First-principles data

Li<sub>3</sub>Ba<sub>3</sub>SbBi<sub>2</sub> in P-62m; MACE-MPA-0 (machine-learned potential); G<sub>H</sub>: 15.96 GPa; Young's modulus (Voigt–Reuss–Hill average): 39.53 GPa; stiffness matrix element C11: 39.35 GPa; stiffness matrix element C12: 16.73 GPa; stiffness matrix element C13: 15.97 GPa; stiffness matrix element C33: 51.82 GPa
Ni<sub>2</sub>Co<sub>5</sub>CuAl<sub>8</sub> intermetallic in Amm2; MACE-MPA-0 (machine-learned potential); G<sub>H</sub>: 87.92 GPa; Young's modulus (Voigt–Reuss–Hill average): 225.9 GPa; ω<sub>max</sub>(Γ) of the simulation cell: 357.6 cm^-1; energy of mixing ΔE<sub>mix</sub> (reference states: NiCu<sub>3</sub>Al<sub>4</sub> and NiCo<sub>3</sub>Al<sub>4</sub>, both in space group Cmmm): -4.997 meV atom⁻¹; Poisson's ratio (Voigt–Reuss–Hill average): 0.285; longitudinal wave speed c<sub>L</sub> in a polycrystal: 6.946 km s⁻¹
BaMgSi in Pnma; r2SCAN meta-GGA; G<sub>H</sub>: 23.27 GPa; Young's modulus (Voigt–Reuss–Hill average): 57.38 GPa; Poisson's ratio (Voigt–Reuss–Hill average): 0.233; longitudinal wave speed c<sub>L</sub> in a polycrystal: 4.204 km s⁻¹; aggregate shear-wave velocity V<sub>S</sub>: 2.481 km s⁻¹; Debye temperature Θ<sub>D</sub> from the average sound velocity: 270.2 K
Mn<sub>3</sub>Fe<sub>9</sub>Co<sub>2</sub>Ni intermetallic in Cm; MEAM (force field); G<sub>H</sub>: 49.05 GPa; Young's modulus (Voigt–Reuss–Hill average): 134.3 GPa; ω<sub>max</sub>(Γ) of the simulation cell: 263.2 cm^-1; energy of mixing ΔE<sub>mix</sub> (reference states: MnFe<sub>3</sub>Ni and MnFe<sub>3</sub>Co, both in space group R3m): -0.053 meV atom⁻¹; Poisson's ratio (Voigt–Reuss–Hill average): 0.369; longitudinal wave speed c<sub>L</sub> in a polycrystal: 5.449 km s⁻¹
Ti<sub>2</sub>FeIr intermetallic in P4/mmm; PET-OMat-S (machine-learned potential); G<sub>H</sub>: 58.49 GPa; Young's modulus (Voigt–Reuss–Hill average): 158.7 GPa; stiffness matrix element C11: 246.5 GPa; stiffness matrix element C12: 139.1 GPa; stiffness matrix element C13: 164.0 GPa; stiffness matrix element C33: 236.3 GPa
Fe2Pd6CuAg in Cm; EAM (force field); G<sub>H</sub>: 46.14 GPa; Young's modulus (Voigt–Reuss–Hill average): 127.0 GPa; ω<sub>max</sub>(Γ) of the simulation cell: 231.6 cm^-1; Poisson's ratio (Voigt–Reuss–Hill average): 0.376; longitudinal wave speed c<sub>L</sub> in a polycrystal: 4.632 km s⁻¹; aggregate shear-wave velocity V<sub>S</sub>: 2.064 km s⁻¹
CaZnIn<sub>4</sub> intermetallic in Cmcm; MACE-MPA-0 (machine-learned potential); G<sub>H</sub>: 11.02 GPa; Young's modulus (Voigt–Reuss–Hill average): 29.99 GPa; Poisson's ratio (Voigt–Reuss–Hill average): 0.360; longitudinal wave speed c<sub>L</sub> in a polycrystal: 2.863 km s⁻¹; aggregate shear-wave velocity V<sub>S</sub>: 1.338 km s⁻¹; Debye temperature Θ<sub>D</sub> from the average sound velocity: 152.6 K
Mg<sub>2</sub>Cd<sub>4</sub>S<sub>4</sub>TeSe in Cm; SevenNet-0 (machine-learned potential); G<sub>H</sub>: 13.93 GPa; Young's modulus (Voigt–Reuss–Hill average): 37.99 GPa; ω<sub>max</sub>(Γ) of the simulation cell: 311.4 cm^-1; energy of mixing ΔE<sub>mix</sub> (reference states: MgCd<sub>2</sub>S<sub>2</sub>Te and MgCd<sub>2</sub>S<sub>2</sub>Se, both in space group Imm2): 3.050 meV atom⁻¹; Poisson's ratio (Voigt–Reuss–Hill average): 0.364; longitudinal wave speed c<sub>L</sub> in a polycrystal: 3.925 km s⁻¹